Formula & Space group & Functional & Volume per atom [Å³/atom] \\
\hline
ScTiN₂ & #194 & DFT (r2SCAN) & 10.4 \\
Tb15PdP14 & I4/m & DFT (r2SCAN) & 23.2 \\
Ti₃In₂Pb & #51 & DFT (r2SCAN) & 19.9 \\
Pb26BeS27 & Imm2 & r²SCAN+rVV10 & 26.0 \\
NaY₂I₂Cl & #139 & r²SCAN+rVV10 & 30.8 \\
Rh₂In₃ & #139 & r²SCAN+rVV10 & 17.6 \\
Ba32Ga12O & P1 & r²SCAN+rVV10 & 40.8 \\
Li₃MnAg₄Sn₄ & #215 & DFT (r2SCAN) & 21.6 \\